formula; space group; system; method; donor depth below Ec [eV]; ionization energy of the deepest defect level, measured from the nearer band edge [eV]; acceptor transition level of the dopant relative to the valence-band maximum [eV]
ordered Cd0.5Zn0.5S; P-4m2; substitutional lithium impurity at the zinc site (Li_Zn); r²SCAN, against HSE06's band edges; 2.28; 0.26; 0.26